Compound	Space group	System	Method	Remark	Principal ⁶⁷Zn hyperfine value (smallest in size) [MHz]	Principal ⁶⁷Zn hyperfine value (middle in size) [MHz]	Principal ⁶⁷Zn hyperfine value (largest in size) [MHz]
wurtzite ZnO	P6$_3$mc	Cu$_{\mathrm{Zn}}$ center, charge +1, spin 1, about C1 symmetry, nucleus: Zn with 4 O at 1.95 to 2.04 Å, 3.27 Å from the atom with the most spin	HSE06	the isotropic part lacks core polarization	-2.99	-3.73	-4.84
InGaZnO4	P2/m	Cr on Ga's site, Ga and Zn ordered in rows, charge 0, spin 3/2, about Cs symmetry, nucleus: Zn with 4 O at 1.98 to 2.01 Å, 3.35 Å from the atom with the most spin, mean of 2 alike	HSE06	the isotropic part lacks core polarization	2.62	2.65	3.24